Computed values

Al2 Mn2 Si4 W1 (space group I4/mmm)
functional: DFT-r2SCAN
magnetic moment: 0.0 μB/atom

Cu2 Fe1 Hf1 (space group Pmmn)
functional: DFT-r2SCAN
magnetic moment: 0.4 μB/atom

Hg1 O3 Re1 (space group I4mm)
functional: r²SCAN+rVV10
magnetic moment: 0.0 μB/atom

Sr3RhO5 (space group P-1)
functional: DFT-r2SCAN
remark: the magnetic order is undecided
magnetic moment: 0.1 μB/atom

Bi1 O5 Ru1 (space group P1̄)
functional: r²SCAN+rVV10
magnetic moment: 0.1 μB/atom

Al4 Ge5 Pt1 (space group P3̄m1)
functional: DFT-r2SCAN
magnetic moment: 0.0 μB/atom

As3 Pd5 (space group Amm2)
functional: r²SCAN+rVV10
magnetic moment: 0.0 μB/atom

F8 Ru1 Zr1 (space group P2₁/c)
functional: r²SCAN+rVV10
magnetic moment: 0.0 μB/atom

ZnV2OTe2 (space group I-4m2)
functional: r²SCAN+rVV10
magnetic moment: 0.0 μB/atom

C2 Re1 Y2 (space group Pnma)
functional: DFT-r2SCAN
magnetic moment: 0.0 μB/atom

Zr3N4 (space group Fd-3m)
functional: DFT-r2SCAN
magnetic moment: 0.0 μB/atom

Nb1 Si1 (space group Cmcm)
functional: DFT-r2SCAN
magnetic moment: 0.0 μB/atom

B2 Mn1 Mo2 (space group P4/mbm)
functional: DFT-r2SCAN
magnetic moment: 0.0 μB/atom

Hf1 O6 Sn2 (space group P4₂/mnm)
functional: r²SCAN+rVV10
magnetic moment: 0.0 μB/atom

Al1 As2 Cu3 (space group Pmm2)
functional: r²SCAN+rVV10
magnetic moment: 0.0 μB/atom

Zn2SiO4 (space group P21/c)
functional: DFT-r2SCAN
magnetic moment: 0.0 μB/atom